HSEsol gives Pd incorporated on the Ir sublattice in rhombohedral IrCoNi₂Al₄ [R3̄m, no. 166] (1 out of 4) a mean density of states in a window of roughly ±0.4 eV centred on EF of 0.215 states/eV per atom, a spin polarisation near the Fermi level of 10.66 %, a net spin magnetisation per cell of 9.407 Bohr magnetons and a largest local spin magnetic moment μ_spin of 1.535 Bohr magnetons.
r2SCAN+D3(BJ) predicts that Sb incorporated on the Se sublattice (site 3 of 4) in 4H(a)-tantalum diselenide (1 out of 24) has a mean density of states in a window of roughly ±0.4 eV centred on EF of 0.658 states/eV per atom.
r²SCAN gives Al substituting for In in TiAl3-type Pd3In [I4/mmm] (1 in 8) a mean density of states in a window of roughly ±0.4 eV centred on EF of 0.481 states/eV per atom.
GAM gives monoclinic Ba₈AuIn₂ [C2/m, no. 12] a mean density of states in a window of roughly ±0.4 eV centred on EF of 1.162 states/eV per atom.
HSE gives a neutral vacancy on the Mo sublattice (site 1 of 2) in trigonal Mo₂VSnS₈ [P3m1, no. 156] (36-atom supercell) a mean density of states in a window of roughly ±0.4 eV centred on EF of 0.072 states/eV per atom, a spin polarisation near the Fermi level of 24.42 %, a net spin magnetisation per cell of 3.068 Bohr magnetons and a largest local spin magnetic moment μ_spin of 1.167 Bohr magnetons.
MS1 predicts that a neutral P-on-Pd antisite (site 2 of 2) in monoclinic CaPd₂P₂ [P2/m, no. 10] (30-atom supercell) has a mean density of states in a window of roughly ±0.4 eV centred on EF of 0.333 states/eV per atom.
HSE12s gives a neutral Ta-on-Zr antisite in rhombohedral Hf₃Zr₃TaN₈ [R3̄m, no. 166] (30-atom supercell) a mean density of states in a window of roughly ±0.4 eV centred on EF of 0.256 states/eV per atom.
SG4 predicts that tetragonal Ba₂V₅O₉ [P4/mmm, no. 123] has a mean density of states in a window of roughly ±0.4 eV centred on EF of 0.395 states/eV per atom.
DFT-LDA gives neutral interstitial H in cubic AgGa₇ [Fm3̄m, no. 225] (32-atom supercell) (remark: doubtful) a mean density of states in a window of roughly ±0.4 eV centred on EF of 0.397 states/eV per atom.
GGA-PBEsol gives YPtSn [P31m] a mean density of states in a window of roughly ±0.4 eV centred on EF of 0.352 states/eV per atom.
r²SCAN gives InAu2Sb [Pm] a mean density of states in a window of roughly ±0.4 eV centred on EF of 0.386 states/eV per atom.
r²SCAN predicts that Ti4C2SbP [P-6m2] has a mean density of states in a window of roughly ±0.4 eV centred on EF of 0.482 states/eV per atom.